Computed values

* alpha-Na2IrO3, neutral V_O (site 2 of 2), supercell size: 36 atoms, reference: pure elements: r2SCAN (remark: doubtful: it includes the strain energy of another functional's geometry) E_f 3.7 eV
* GeC7 in P-43m, neutral C_Ge, Ge-rich limit, 64-atom supercell: r2SCAN (remark: doubtful) E_f -5.1 eV